According to r2SCAN, FeTcV2 (space group Fm-3m) has an incompressibility of 171 GPa.
At the r²SCAN+rVV10 level, Zn3SiP2Se2 (space group P-4m2) shows an incompressibility of 81 GPa.
According to r2SCAN, Y2Si3O3N4 (space group P-421m) has an incompressibility of 171 GPa.
According to r2SCAN, Hf6CN5 (space group C2/m) has an incompressibility of 273 GPa.
At the r2SCAN level, NbAlO3 (space group P-1) shows an incompressibility of 176 GPa.
Measurements on LaB6 (Pm-3m) find a bulk modulus of 173 GPa (CaB6 type). According to r2SCAN, LaB6 (space group Pm-3m) has an incompressibility of 180 GPa.
According to r2SCAN, BiAlTeO6 (space group P-31c) has an incompressibility of 155 GPa.
According to r2SCAN, Rb3As4OBr4Cl2F7 (space group P1) has an incompressibility of 9 GPa.
At the r²SCAN+U level, CuLuO3 (space group Ama2) shows an incompressibility of 151 GPa.
According to r²SCAN+U, TiMnGeO5 (space group Pnma) has an incompressibility of 119 GPa.
At the r²SCAN+rVV10 level, TlSb2O6 (space group P-31m) shows an incompressibility of 106 GPa.
At the PBEsol level, Hf18MgLi5N24 (space group P-3m1) shows an incompressibility of 255 GPa.
At the r²SCAN+rVV10 level, Pr16K18Se3S32 (space group P2) shows an incompressibility of 42 GPa.
At the r²SCAN+rVV10 level, BiRhMg (space group F-43m) shows an incompressibility of 95 GPa.
At the r2SCAN level, GaLiGe2As4 (space group I-42m) shows an incompressibility of 58 GPa.
At the r2SCAN level, NbTa4Ti3Gd4Ca3NaO28 (space group P1) shows an incompressibility of 149 GPa.
According to r2SCAN, ZrBa4N4 (space group P-1) has an incompressibility of 56 GPa.
According to r2SCAN, BiInAcSb (space group P21/m) has an incompressibility of 49 GPa.
At the r2SCAN level, Ti6Si2P (space group P-62m) shows an incompressibility of 155 GPa.
According to r2SCAN, Mo2NbLa2TlO12 (space group P-1) has an incompressibility of 52 GPa.
At the r²SCAN+rVV10 level, NbTaBa2O6 (space group Fm-3m) shows an incompressibility of 194 GPa.
At the r²SCAN+rVV10 level, HgAsP3 (space group P3m1) shows an incompressibility of 32 GPa.
According to r²SCAN+rVV10, YLuAsTe (space group R3m) has an incompressibility of 77 GPa.
At the r²SCAN+rVV10 level, SnPtSb2 (space group Immm) shows an incompressibility of 91 GPa.